Calculated properties

formula & symmetry & system & method & remark & result & observed \\
\hline
Si & P21/m & - & DFT-r2SCAN & without LO-TO splitting & maximum zone-center phonon frequency (no LO-TO splitting) 556 cm^-1 & Si (Fd-3m): highest zone-centre phonon = 523 cm⁻¹ (298 K, Raman scattering) \\
Ag3Ge & Pm-3m & - & vdW-DF3-opt2 & - & average DOS within approximately ±0.2 eV of the Fermi level 0.313 states/eV per atom; ⟨vF⟩ 10.43 10⁵ m/s & - \\
FeGa & Pm-3m & - & SevenNet-0 (machine-learned potential) & - & modulus of rigidity (Hill average) 37.94 GPa; Young's modulus E in the Hill approximation 102.3 GPa; elastic tensor component C11 128.2 GPa; elastic tensor component C12 105.0 GPa; elastic tensor component C44 79.06 GPa; VRH Poisson's ratio 0.349 & - \\
Mg3SeTe3Zn & Cm & under biaxial strain of +1.5% in the (100) plane, other dimensions fixed & DFT-r2SCAN & - & calculated VBM–CBM gap 2.1 eV & - \\
NiRu2Y3 & P4/mmm & under biaxial strain of +2% in the (110) plane, other dimensions fixed & DFT (LDA) & - & average DOS within approximately ±0.2 eV of the Fermi level 0.441 states/eV per atom; energy relative to the unstrained structure 11.69 meV atom⁻¹; mean in-plane normal stress in the tension-positive convention 4.953 GPa & - \\
AsBiGaIn & P3m1 & using the InGaPBi cell parameters & DFT-HSE06 & - & lowest optical phonon frequency at Γ (imaginary shown as negative) 30.73 cm^-1 & - \\
Se5Sn2Sr4Te & C2/m & - & DFT-HSE06 & - & effective mass of electrons 0.27 m_e & - \\
Ga5NAs4 & R3m & - & DFT (LDA) & - & formation energy from the elements -0.2 eV/atom & - \\
Ni3Zn3Ga & R-3m & - & DFT-r2SCAN & - & a-axis length 7.973 angstrom; length of lattice vector c 4.927 angstrom; mass per unit volume 8.116 g/cm^3; average nearest-neighbour interatomic distance 2.444 angstrom & - \\
TaNi2Ag & P4/mmm & - & DFT-PBEsol & - & average DOS within approximately ±0.2 eV of the Fermi level 1.084 states/eV per atom; ⟨vF⟩ 2.276 10⁵ m/s; modulus of rigidity (Hill average) 43.91 GPa; Young's modulus E in the Hill approximation 121.2 GPa; elastic tensor component C11 191.1 GPa; elastic tensor component C12 165.0 GPa & - \\
GaB2P3 & P3m1 & - & vdW-DF3-opt2 & - & modulus of rigidity (Hill average) 97.66 GPa; Young's modulus E in the Hill approximation 231.3 GPa; elastic tensor component C11 251.3 GPa; elastic tensor component C12 49.18 GPa; elastic tensor component C13 46.72 GPa; elastic tensor component C33 315.0 GPa & - \\
AsCuSe & P-3m1 & - & PET-OMat-S (machine-learned potential) & - & lowest optical phonon frequency at Γ (imaginary shown as negative) 41.93 cm^-1 & - \\
Cd5SSe2Te2 & R3m & - & HSE12s & - & average DOS within approximately ±0.2 eV of the Fermi level 0.115 states/eV per atom & - \\
La2CuAu & R-3m & on the lattice of La2PtAu & DFT-r2SCAN & - & ρ0λ within the basal plane 19.16 10⁻¹⁶ Ω m²; product of resistivity and electron mean free path along the c direction 14.78 10⁻¹⁶ Ω m² & - \\
Al4NbRuTi2 & Pmmm & - & DFT-r2SCAN & - & atomic volume 15 Å³/atom & - \\
TaW2MoP4 & Amm2 & - & r2SCAN+SOC & - & atomic volume 15 Å³/atom & - \\